First-principles data

Within DFT-LDA, Fr2AsOF5(100) in I4mm (6.4 Å thick layer) is found to have an E_vac − E_VBM of 6.0 eV.